DFT results

NaCu2MnTc4O12 (Immm) was studied in r2SCAN+U+rVV10, by a search for non-collinear orders, where its total magnetization from a noncollinear calculation equals 3.54 μB per formula unit.
Within r2SCAN, by a search for non-collinear orders, MnC4N6 (manganese dicyanamide) (Pnnm) is found to have a total magnetization from a noncollinear calculation of 0.00 μB per formula unit.
Fe3InRh2O9 (iron indium rhodium oxide) (R-3c) was studied in r2SCAN+U, by a search for non-collinear orders, where its total magnetization from a noncollinear calculation equals 0.00 μB per formula unit.
Within r2SCAN+U, by a search for non-collinear orders, Mn3O2(OH)2 (I213) is found to have a total magnetization from a noncollinear calculation of 0.00 μB per formula unit.
Within r2SCAN+U, by a search for non-collinear orders, MnO (manganese(II) oxide) (P-6m2) is found to have a total magnetization from a noncollinear calculation of 0.00 μB per formula unit.
Within r2SCAN, by a search for non-collinear orders, Er2Mn3Ru4B6 (R-3m) (remark: 4f moments left out) is found to have a total magnetization from a noncollinear calculation of 3.70 μB per formula unit.
Within r2SCAN, by a search for non-collinear orders, YMn2ScO6 (P31m) is found to have a total magnetization from a noncollinear calculation of 0.00 μB per formula unit.
Within r2SCAN+U, by a search for non-collinear orders, MnFe2In3O9 (Cmcm) is found to have a total magnetization from a noncollinear calculation of 1.73 μB per formula unit.
MgFeAlTe4 (P3m1) was studied in r2SCAN, by a search for non-collinear orders, where its total magnetization from a noncollinear calculation equals 0.00 μB per formula unit.
Within r2SCAN, by a search for non-collinear orders, K3OsNb2O9 (potassium osmium niobium oxide) (Cmcm) is found to have a total magnetization from a noncollinear calculation of 0.00 μB per formula unit.
Na3Li2Fe3Zr2Ti2O15 (P3) was studied in r2SCAN, by a search for non-collinear orders, where its total magnetization from a noncollinear calculation equals 0.00 μB per formula unit.
Within r2SCAN+U+rVV10, by a search for non-collinear orders, Fe(OH)3·H2O (R3) is found to have a total magnetization from a noncollinear calculation of 0.00 μB per formula unit.
Within r2SCAN+U, by a search for non-collinear orders, ZnMn3O4 (zinc manganese oxide) (P-43m) is found to have a total magnetization from a noncollinear calculation of 0.00 μB per formula unit.
Within r2SCAN, by a search for non-collinear orders, Ba8MgCr2TiRu4O24 (P4/mmm) is found to have a total magnetization from a noncollinear calculation of 4.41 μB per formula unit.
Cu5V2O9 (copper vanadium oxide) (P-6m2) was studied in r2SCAN+U, by a search for non-collinear orders, where its total magnetization from a noncollinear calculation equals 0.00 μB per formula unit.
Fe3Sb2O4Br4 (Cmce) was studied in r2SCAN+U+rVV10, by a search for non-collinear orders, where its total magnetization from a noncollinear calculation equals 0.00 μB per formula unit.
LiCa2Cu4FeO8 (P-4m2) was studied in r2SCAN+U, by a search for non-collinear orders, where its total magnetization from a noncollinear calculation equals 0.00 μB per formula unit.
CoFeSc2GaO7 (P63mc) was studied in r2SCAN+U, by a search for non-collinear orders, where its total magnetization from a noncollinear calculation equals 0.00 μB per formula unit.
Within r2SCAN, by a search for non-collinear orders, CuFeSc2O5 (copper iron scandium oxide) (P-6m2) is found to have a total magnetization from a noncollinear calculation of 0.00 μB per formula unit.
MnFeSc2O6 (manganese iron scandium oxide) (P31m) was studied in r2SCAN+U, by a search for non-collinear orders, where its total magnetization from a noncollinear calculation equals 0.00 μB per formula unit.
TlFeO2 (thallium iron oxide) (P21) was studied in r2SCAN+U, by a search for non-collinear orders, where its total magnetization from a noncollinear calculation equals 0.00 μB per formula unit.
Within r2SCAN+rVV10, by a search for non-collinear orders, Ba2Hg6Sc3CrRu4O24 (R-3) is found to have a total magnetization from a noncollinear calculation of 0.70 μB per formula unit.
Within r2SCAN, by a search for non-collinear orders, Sr2FeRuO6 (strontium iron ruthenium oxide) (Fm-3m) is found to have a total magnetization from a noncollinear calculation of 0.00 μB per formula unit.
MnSc2O4 (Fd-3m) was studied in r2SCAN+U, by a search for non-collinear orders, where its total magnetization from a noncollinear calculation equals 0.00 μB per formula unit.
LaCuO3 (lanthanum copper oxide) (Fd-3m) was studied in r2SCAN+U, by a search for non-collinear orders, where its total magnetization from a noncollinear calculation equals 0.00 μB per formula unit.
Within r2SCAN, by a search for non-collinear orders, MgFe3AlZrO9 (P3c1) is found to have a total magnetization from a noncollinear calculation of 0.00 μB per formula unit.
Li8Mn3Ti4O15 (lithium manganese titanium oxide) (Cm) was studied in r2SCAN+U, by a search for non-collinear orders, where its total magnetization from a noncollinear calculation equals 0.00 μB per formula unit.
MnTcO3 (manganese technetium oxide) (R-3) was studied in r2SCAN+U, by a search for non-collinear orders, where its total magnetization from a noncollinear calculation equals 2.00 μB per formula unit.
Within r2SCAN+U, by a search for non-collinear orders, CuCoO2 (copper cobalt oxide) (Pca21) is found to have a total magnetization from a noncollinear calculation of 0.00 μB per formula unit.
LaCu2MnFeTc3O12 (P1) was studied in r2SCAN+U+rVV10, by a search for non-collinear orders, where its total magnetization from a noncollinear calculation equals 0.00 μB per formula unit.
Within r2SCAN+rVV10, by a search for non-collinear orders, MnS (manganese sulfide) (R-3m) is found to have a total magnetization from a noncollinear calculation of 0.00 μB per formula unit.
Ca2MnV3O6 (calcium manganese vanadium oxide) (C2/m) was studied in r2SCAN, by a search for non-collinear orders, where its total magnetization from a noncollinear calculation equals 0.30 μB per formula unit.